DFT results

CsSbS₆ [P2₁/c, no. 14] by r2SCAN+rVV10 -> a-axis electron effective mass 0.18 m_e, m_e* (⊥ ab) 4.2 m_e, electron mass parallel to the b-axis 13 m_e